Calculated properties

PBE+D3(BJ) predicts that 4H-SiC (started as P63mc (form 1)) (remark: doubtful: it includes the strain energy of another functional's geometry) has an energy relative to the R3m phase of 0.28 meV/atom.